1. H2S/CoSi2(111), clean surface, Si-Co-Si trilayer termination, molecular adsorbate, areal density 0.91 nm⁻²: rev-vdW-DF2 (remark: at best metastable, as a reacted form is lower in r2SCAN+rVV10) shortest S(adsorbate)-Co(surface) bond length 2.25 Å
2. adsorbed H2S on bare Co(0001), molecular adsorbate, areal density 1.19 nm⁻²: rev-vdW-DF2 (remark: at best metastable, as a reacted form is lower in r2SCAN+rVV10) shortest S(adsorbate)-Co(surface) bond length 2.21 Å